First-principles data

crystal  system  functional  remark  activation energy for migration of the F–vacancy pair on Ir sites along [-101] [eV]  activation energy for migration of the F–vacancy pair on Ir sites along [1-21] [eV]  F_i migration barrier, [-101] direction [eV]  F_i migration barrier, [1-21] direction [eV]
F diffusion along the coherent interface of Ir(111) with Ru(0001)  near-coincidence match 1:1, rotated through 0°, Ru layer strained in plane by 0.5% and 0.5%  DFT-r2SCAN  this method missed its lab check; an idealized interface  2.47  2.47  1.13  1.13